| Formula | Case | Functional | Remark | Result |
|---|---|---|---|---|
| Nd-doped, O-deficient anatase TiO2 (2 Nd_Ti + 1 V_O in 16 f.u.) | most favorable arrangement found, P1 symmetry, no external stress, a ≤ b in the ideal anatase frame | PBEsol on r2SCAN+rVV10 geometries | not checked against measurements | mean Born effective charge Z*aa of O -2.87 e; mean Born effective charge Z*bb of O -3.05 e; mean Born effective charge Z*cc of O -2.66 e |
| AlH2(N(CH3)3)* → AlH2* + N(CH3)3* on the Al-terminated RuAl(100) surface | - | RPBE//rev-vdW-DF2 | the barrier may be too low, as DFT didn't follow the whole path | activation energy from the adsorbed reactant 0.65 eV |